PBEsol on HSE06 geometries gives Se on Si's site next to interstitial Ni in diamond cubic Si (space group Fd-3m) (charge +1, spin 1/2, about Cs symmetry) (remark: probably depends on the cell's size) a sum of Ni atomic spin populations of 0.08 electrons, a sum of Se atomic spin populations of 0.05 electrons and a sum of Si atomic spin populations of 0.87 electrons.